Calculated properties

## clean, 2×1-reconstructed (001) face of silicon, band of the bend of SiH bonded to Ge and two Si (2 modes per cell) at the reacting site after the step Si2H6(g) → Si2H5* + H* (at the two atoms of one dimer (bare Si and bare Ge)), 2.4 nm² supercell
GGA-PBEsol results
remark: not checked against measurements; the product may have lower forms
IR intensity per cell from the dynamic dipole normal to the surface: 0.3 km/mol

## amorphous SiO2 surface model (OH coverage = 4.1 nm⁻²), band of the antisymmetric C-H stretch of CH3 bonded to C (2 modes per cell) at the reacting site after the step O-H* + Si(nPr)(OMe)3 → O-Si(nPr)(OMe)2* + MeOH, 1.5 nm² supercell
r²SCAN+rVV10 results
remark: not checked against measurements; one small patch, and a learned potential made the glass; the product may have lower forms
IR intensity per cell from the dynamic dipole normal to the surface: 16 km/mol